Relaxed structures from a DFT study of the gas-phase ligand exchange WOF4 + BCl3 → WOClF3 + BCl2F

They can include metastable forms and fragments. Learned potentials proposed many of the starting structures.

An intermediate (1 B, 3 Cl, 4 F, 1 O and 1 W atoms, singlet), relaxed in ωB97X-D3(BJ):
10
pbc="F F F"
W -0.992 0.353 0.784
F -1.797 -1.038 -0.118
F 0.051 0.594 -0.963
F -1.507 -0.276 2.417
F 0.354 1.388 1.496
O -2.1 1.552 0.456
Cl 0.94 -1.451 -2.47
B 1.269 -0.393 -1.09
Cl 1.041 -1.319 0.582
Cl 2.74 0.59 -1.093
